Computed values

compound	case	functional	remark	result
wurtzite zinc monoxide	interstitial nitrogen (N_i), net spin moment: 0 μB for charge +3, 1 μB for charge +2	DD-r2SCAN + one-dimensional multiphonon theory with HSE06 coupling	the same atoms are lower as another defect; one charge is never the lowest (negative U); the repulsion is overstated; such values missed their lab check badly, and real capture can be far faster	direct multiphonon hole capture cross-section at 300 K, charge state +2 6.5e-21 cm²
a-Al2O3 on a-In3GaZn2O8	O atom (bonded to 1 H at 1.01 Å, 1 Zn at 2.05 Å and 2 In at 2.19 to 2.34 Å; bonded to the added H; 4.0 Å into the amorphous In3GaZn2O8 from the interface) at an O vacancy with added 2 H (charge +4; 5.7 Å into the amorphous In3GaZn2O8 from the interface) in a stack	HSE	one small model of the interface; includes a wider rearrangement of the stack; the passivant doesn't stay bonded at the defect; the defect has rebonded away from its first site	ground-state intrinsic atomic orbital (IAO) charge on the oxygen atom -0.87 e